First-principles data

compound & symmetry & theory & result \\
\hline
Na2Ti3Cl8 & R-3m & r2SCAN+U+rVV10 & E_f -1.94 eV per atom \\
MnFeO2 & R-3m, no. 166 & r2SCAN & maximum local moment m_max 4.14 Bohr magnetons; saturation magnetization 0.00 T \\